First-principles data

At the r2SCAN meta-GGA level, fcc Rh(111) with 8.0 H atoms per nm², deposited at random and annealed (mean of 2 samples, 100 Å² surface cell) shows a mean Rh-H bond length between added atoms and the substrate of 1.84 Å.